Computed values

gas-phase formation of Ti(SiHCl₂)(CH₃)Cl₂ and HCl from Ti(CH₃)Cl₃ and SiH₂Cl₂ by silylation by transition-state theory with Eckart tunneling on CCSD(T)//ωB97X-D3(BJ) (remark: not checked against measurements; its basis overbinds saddles with such heavy atoms, so the barrier is probably too low) -> log10 of the rate constant in cm³ molecule⁻¹ s⁻¹ (100 °C, high-pressure limit) -41.9, log10 of the rate constant in cm³ molecule⁻¹ s⁻¹ (200 °C, high-pressure limit) -36.3, log10 of the rate constant in cm³ molecule⁻¹ s⁻¹ (300 °C, high-pressure limit) -32.6, log10 of the rate constant in cm³ molecule⁻¹ s⁻¹ (400 °C, high-pressure limit) -29.9
CeO₂ (Fm3̄m), fluorite-type structure, in tension along [100], other stresses relaxed by r2SCAN meta-GGA (remark: run without spin, though a magnetic state lies lower at the highest stress) -> stiffness of the softest long-wavelength acoustic wave (at 5% tensile strain) 32.1 GPa
Al(C₂H₅)₃(ads) on Al₃Ta(110) (Al-term., 5.0 C₂H₅/nm² preadsorbed), 1.4 nm² cell by rev-vdW-DF2 (remark: it may split as it lands) -> Al-C bond length within the adsorbate 1.98 Å, C-C bond length within the adsorbate 1.54 Å
SiCl₄(ads) on TaSi₂(101̄2) (Si-term., 3.9 N(CH₃)₂/nm² preadsorbed), 1.53 nm² cell by rev-vdW-DF2 -> longest Cl-Si bond length within the adsorbate 2.04 Å
pristine Re(0001), ordered monolayer of the amine C6H7N (R-NH2 → RNH2*, R = phenyl), 4.36 molecules per nm², 2 per cell by rev-vdW-DF2 (remark: this kind of calculation missed its lab check; such changes were mostly too negative; not every molecule is bonded to the surface) -> change in work function on coating -1.79 eV
α-cristobalite SiO₂(101) surface with 4.9 single silanol groups per nm², O atom (in a molecule with no bond to the surface; bonded to C and Si; accepting an H bond from O; one of 3 alike) of intact adsorbed SiMe(OMe)3, coverage 0.61 per nm² by HSE06 ΔSCF on r²SCAN+rVV10 geometries (remark: not checked against measurements) -> core-level O 1s binding-energy shift (relative to O bonded to C and Si in gaseous SiMe(OMe)3) 0.78 eV
substitutional H on an O site in amorphous gallium tin oxide (Ga/Sn = 1/1), mean over sites, Fermi level at the conduction band minimum, against ½O2 and ½H2 by HSE06 (relaxed in HSE06) (remark: a learned potential made the glass; not checked against measurements; some of its traps are shallow in r2SCAN, and may ionise in a larger cell; at some sites another trap is over 1 eV lower) -> formation energy (charge -1) 4.27 eV
Al(N(CH₃)₂)* → Al* + N(CH₃)₂* on Al/Ru-terminated RuAl(110) by harmonic transition-state theory on RPBE//rev-vdW-DF2 -> log10 of the forward rate constant in s⁻¹ (200 °C) -3.6, log10 of the forward rate constant in s⁻¹ (300 °C) -1.0, log10 of the forward rate constant in s⁻¹ (400 °C) 0.8, log10 of the backward rate constant in s⁻¹ (300 °C, per site at unit coverages) 9.3
amorphous Ga-Zn mixed oxide with a molar Ga-to-Zn ratio of 5:1, O atom (bonded to 2 Ga and 1 Zn; 3.16 Å from the defect) at an O vacancy with one H 2.8 Å away (charge -1; as H on metal; the missing O was bonded to 3 Ga; the metals nearest to the vacant site are Ga at 1.5 Å, Ga at 1.6 Å, Ga at 2.3 Å, Ga at 2.9 Å and Ga at 3.1 Å) by r2SCAN meta-GGA (remark: not checked against measurements; a learned potential made the glass; metals trap two of the electrons; without the cell's charged background, about 0.2 eV higher per unit of positive charge; with the core hole its sign may differ) -> initial-state O 1s binding-energy shift (relative to its element's mean in the defect-free film) -0.32 eV, initial-state O 1s binding-energy shift (relative to the same atom without the defect) -0.42 eV
clean InP(110) slab, band of the Mo-P stretch of P bonded to three In and Mo (mixed with the motion of the slab's own bonds; one mode per cell) at the reacting site after the step MoO2Cl2 → MoO2Cl* + Cl*, 1.5 nm² cell by rev-vdW-DF2 (remark: the product may have lower forms) -> harmonic wavenumber 388 cm-1
aqueous TiF₃-OTi(OH)₃ + HF + H₃O⁺ reaction (Ti–O cleavage, TiO₂ cluster model), 3 further explicit waters, etchant at 1 mol/L, its parts already together, a path on which the metal first binds the new group by ωB97M-V/C-PCM//B3LYP-D4 (remark: this method missed its lab check; the metal has fewer neighbors than in many solids, so may react far more easily than its film; the metal may hold too few waters; ωB97M-V's barriers on metals are below measured ones; forms with a further bridge, which can be much lower, were left out) -> Gibbs energy barrier at 25 °C (largest rise from the reactants or any minimum reached first) 57.8 kJ/mol, log10 of the Eyring rate per bond in s⁻¹ (25 °C, 1 mol/L of preassociated etchant) 2.7
an O vacancy near the interface of SiO2 on the polar faces of 4H-SiC, 5.2 Å into the amorphous SiO2 from interface 1, the Si face, (0001), of 4H-SiC against SiO2, total charge 0, reaction: Si-Si + a free H atom → Si• + H-Si, or a bridge of H by r2SCAN meta-GGA (remark: one path at one site in one model; not checked against measurements) -> energy of the final state relative to the neutral site alone and a free H atom -2.00 eV
aqueous-phase hydrolysis of the In-P linkage by H₃O⁺ in the In(OH)₂(H₂O)-PH₂ cluster representing InP, 2 further explicit waters, etchant at 1 mol/L, hydrolysis by PBE0-D3(BJ)/SMD//B3LYP-D4 (remark: this method missed its lab check; the change with temperature is unreliable; the metal has fewer neighbors than in many solids, so may react far more easily than its film; the metal may hold too few waters; ωB97M-V's barriers on metals are below measured ones) -> log10 of the Eyring rate per bond in s⁻¹ (80 °C, 1 mol/L of etchant) 2.1, log10 of the Eyring rate per bond in s⁻¹ (160 °C, 1 mol/L of etchant) 3.9
NiSi₂ (Fm3̄m), Sn diffusing by the vacancy mechanism, on Si's site, paired with a vacancy of Si by PBEsol on r²SCAN geometries (remark: the same calculation in r2SCAN missed its lab check; an upper bound) -> activation energy of diffusion at a fixed vacancy concentration 0.87 eV
RhSi (Pnma), Nb diffusing by the vacancy mechanism, on Rh's site, paired with a vacancy of Rh, axes b < a < c by optB86b-vdW on r²SCAN geometries (remark: not checked against measurements; may not be converged with the cell's size) -> solute-vacancy binding energy (positive if they attract) 0.30 eV
(2×1) reconstruction of clean Si(001), band of the wag of NH2 bonded to Si (one mode per cell) at the reacting site after the step NH3(g) → NH2* + H* (at the two atoms of one dimer (bare Si and bare Si)), 2.4 nm² cell by r²SCAN+rVV10 (remark: not checked against measurements; the product may have lower forms) -> infrared intensity (per cell, field normal to the surface) 0.0 km/mol
monolayer of SnS-type SnSiTe₂ whose upper sublayer holds Si and Te and whose lower sublayer holds Sn and Te, uniform polarization reversal at fixed lattice by r²SCAN+rVV10 (remark: not checked against measurements) -> switching barrier 184.04 meV per 4-atom cell
pristine Cu(111), surface Cu atom (bonded to 9 Cu, and to 2 C of the adsorbate; 0.1 Å above the adsorbate-free surface's top heavy atom; one of 2 alike) beside intact adsorbed 3-hexyne, coverage 0.67 per nm² by r²SCAN on r²SCAN+rVV10 geometries -> Bader charge of Cu (ground state) 0.19 e, Bader charge of Cu (with the core hole, counting its charge) 0.67 e
α-SnO (P4/nmm), Mo in an interstitial position by DD-RSH-CAM (remark: an unsure finite-size correction; a lower state may be missing; less sure for a partly filled d or f shell; the host's gap may be too wide; this method missed its lab check) -> transition level above valence band (+1/0) 0.49 eV
amorphous 5:1:3 indium-gallium-zinc oxide, O atom (bonded to 2 In and 2 Zn; 3.14 Å from the defect) at an O vacancy holding one H (charge +1; as H on metal; the missing O was bonded to 2 In and 2 Zn; nearest metals Zn at 1.9 Å, Zn at 2.0 Å, In at 2.2 Å, In at 2.4 Å and Ga at 3.3 Å) by r2SCAN meta-GGA (remark: not checked against measurements; a learned potential made the glass; without the cell's charged background, about 0.2 eV higher per unit of positive charge; with the core hole its sign may differ) -> initial-state O 1s binding-energy shift (relative to its element's mean in the defect-free film) -0.22 eV, initial-state O 1s binding-energy shift (relative to the same atom without the defect) -0.05 eV
monoclinic HfO2 (P21/c), interstitial Fe, in its lowest form at each charge by HSE06 hybrid DFT (remark: the supercell may bias an open shell's anisotropy; not checked against measurements) -> slope of the formation energy with tensile biaxial strain in the (001) plane (charge +1, Fermi level at the valence band top) -110 meV/%, slope of the formation energy with tensile strain under uniaxial stress along [100] (charge +1, Fermi level at the valence band top) -31 meV/%
2H-AlN, Si at the Al position neighboring an Al vacancy, charge +1, spin 3/2, about C1 symmetry, nucleus: Si with 4 N at 1.70 to 1.79 Å, part of the defect, 5.02 Å from the atom with the most spin by HSE06 hybrid DFT (remark: the ground state is unsure; the isotropic part lacks core polarization) -> principal ²⁹Si hyperfine value (smallest in size) 2.20 MHz, principal ²⁹Si hyperfine value (middle in size) 2.68 MHz, principal ²⁹Si hyperfine value (largest in size) 2.71 MHz
InGaZnO₄ (P2/m), W at the In position neighboring Zn on the Ga site, Ga and Zn ordered in rows, charge 0, spin 1, on the In site with 6 O at a mean 2.19 Å, about Cs symmetry, nucleus: Zn with 4 O at 1.97 to 2.07 Å, part of the defect, 3.62 Å from the atom with the most spin by HSE06 hybrid DFT (remark: sensitive to the k-mesh; the isotropic part lacks core polarization) -> isotropic ⁶⁷Zn hyperfine coupling a 2.03 MHz, axial ⁶⁷Zn hyperfine coupling b (A∥ = a + 2b) 0.15 MHz
β-Ga₂O₃ (C2/m), Fe at the Ga position neighboring H in an interstitial position, in its lowest form at each charge by HSE06 hybrid DFT (remark: the pair may not be bound; the supercell may bias an open shell's anisotropy; not checked against measurements) -> change in formation energy at a hydrostatic volume change of -1.5% (charge +2, Fermi level at the valence band top) 42 meV, change in formation energy at a hydrostatic volume change of +1.5% (charge +2, Fermi level at the valence band top) -47 meV, change in formation energy at -2% biaxial strain in the (001) plane (charge +2, Fermi level at the valence band top) 7 meV, change in formation energy at +2% biaxial strain in the (001) plane (charge +2, Fermi level at the valence band top) 125 meV, change in formation energy at -1% strain under uniaxial stress along [100] (charge +2, Fermi level at the valence band top) 33 meV, change in formation energy at +1% strain under uniaxial stress along [100] (charge +2, Fermi level at the valence band top) -35 meV